r²SCAN + transition-state theory run on H at an interstitial site in amorphous In-Ga-Sn oxide (In:Ga:Sn = 4:1:1 at. ratio), 155-atom model no. 5 (remark: a learned potential made the glass; the activation energy is too high, to judge by measurements on In-Ga-Zn oxides) finished: log₁₀ D_q (cm² s⁻¹), q = +1, at 100 °C = -20.3, log₁₀ D_q (cm² s⁻¹), q = +1, at 200 °C = -16.3, log₁₀ D_q (cm² s⁻¹), q = +1, at 300 °C = -13.6, log₁₀ D_q (cm² s⁻¹), q = +1, at 400 °C = -11.7
HSE06 run on P on C's site with added H near the interface of SiO2 on the polar faces of 4H-SiC, 3.8 Å into the 4H-SiC from interface 1, the Si face, (0001), of 4H-SiC against SiO2 (remark: one site in one model; shallow levels aren't counted; the passivant doesn't stay bonded at the defect) finished: stable charge state in the p-type limit (E_F at the top of the 4H-SiC valence band) = 2 e, stable charge state at the CBM of 4H-SiC = 0.00 e
HSE06+D3(BJ) run on S replacing O near the interface of amorphous HfO₂ on a single WS₂ layer, site in the amorphous HfO₂ film, 6.0 Å off interface 1, CN = 3 (Hf) (remark: one site in one model; one charge is only metastable; this method missed its lab check) finished: (+1/0) charge transition level above the VBM of monolayer WS₂ = -0.01 eV, ε(+1/0) below the CBM of monolayer WS₂ = 2.08 eV, +1/0 trap level above the valence band edge of amorphous HfO₂ = 1.29 eV, CTL (+1/0) depth below the a-HfO₂ CBM = 4.27 eV
r²SCAN+rVV10 run on pristine (101̄0) facet of β-phase Si₃N₄, O atom (in C2H3O2; bonded to C, and to Si of the surface; one of 2 alike) of reacted acetic acid (split into C2H3O2 (on Si) and H (on N)), coverage 0.76 × 10¹⁴ cm⁻² (remark: other products may be lower) finished: d_O-C = 1.28 Å, distance from adsorbate O to the bonded surface Si atom = 1.77 Å, height z (z = 0 at the top heavy atom of the adsorbate-free surface) = 2.0 Å
optB88-vdW//rev-vdW-DF2 run on CH₂NH₂* on Al/Cu-terminated θ-CuAl₂(101) (remark: the same calculation in rev-vdW-DF2 missed its lab check) finished: E_form (ref. CH₄(g), NH₃(g), H₂(g)) = 0.50 eV
r2SCAN run on non-crystalline In-Ga oxide of metal composition In:Ga = 1:2, In atom (bonded to 6 O; 3.93 Å from the defect) at an O vacancy (charge 0; the missing O was bonded to 3 Ga; nearest metals Ga at 1.5 Å, In at 2.2 Å, Ga at 2.8 Å, Ga at 2.9 Å and Ga at 3.4 Å) (remark: not checked against measurements; a learned potential made the glass; with the core hole its sign may differ) finished: initial-state In 1s core-level binding energy shift relative to the In average in the defect-free film = -0.57 eV, In 1s BE shift (initial state only, same atom, defective minus pristine) = -0.24 eV
HSE06 ΔSCF on r²SCAN+rVV10 geometries run on (2×2) adatom and rest-atom reconstruction of bare Si(111), Cl atom (in CH3AlCl; bonded to Al, and to Si of the surface) of reacted AlMe2Cl (split into CH3AlCl (on Si) and CH3 (on Si)), coverage 0.65 × 10¹⁴ cm⁻² (remark: its lab check passed, but had no case like this; the real surface's full reconstruction is left out; other products may be lower) finished: Cl 2p3/2 BE (vs. E_vac of the adsorbate-free surface, one-point calibration to experiment) = 204.63 eV
r²SCAN on HSE06 geometries run on 4H-SiC (P63mc), Se on C's site, 4H polytype, charge +1, spin 1/2, on the hexagonal site of C, about Cs symmetry, nucleus: Si with 3 C at 1.84 Å and 1 Se at 2.35 Å, with the most spin finished: net unpaired spin inside the atomic Voronoi polyhedron = 0.256 electrons
r2SCAN run on YAG (YAG), chromium interstitial defect (Crᵢ) (remark: this charge state isn't settled) finished: QTAIM charge of the Cr atom with the defect in the 0 charge state = 0.93 e
DD-PBE0 on HSE06 geometries run on hafnon (hafnium silicate), oxygen vacancy defect adjacent to a titanium-for-hafnium substitution (VO–TiHf), charge -1, spin 1/2, about Cs symmetry, nucleus: O with 1 Si at 1.61 Å, 1 Ti at 2.13 Å and 1 Hf at 2.20 Å, 2.13 Å from the atom with the most spin, mean of 2 alike (remark: the sign means little, as η is near 1) finished: ¹⁷O quadrupolar coupling constant C_Q = 2.99 MHz
HSE06 on r²SCAN geometries run on non-crystalline In-Zn oxide of metal composition In:Zn = 2:1, O atom (bonded to 3 In and 1 Zn; 2.96 Å from the defect) at interstitial H (charge -1; as H on metal; nearest metals Zn at 1.6 Å, Zn at 2.4 Å, In at 2.7 Å, In at 3.3 Å and In at 3.4 Å) (remark: such values missed their lab check; a learned potential made the glass; usually not the lowest form at this charge) finished: ¹⁷O QCC (C_Q) = 0.67 MHz
r2SCAN run on tetragonal TiAlN₂ (No. 141), cadmium-for-titanium substitution (CdTi), alloy with ordered site occupancies (remark: not checked against measurements) finished: heat of solution of cadmium (references: bulk Cd and bulk Ti) = 5.66 eV